Li2PdGa (F-43m), (110) slab, 12.8 Å slab by PET-MAD-S 1.6 (machine-learned potential) => surface energy 1.0 J/m2
A15 Mo3Ga (Pm-3n), neutral molybdenum on the gallium site (Mo_Ga), in the molybdenum-rich limit, using a cell of 32 atoms by PBE => defect formation energy 0.8 eV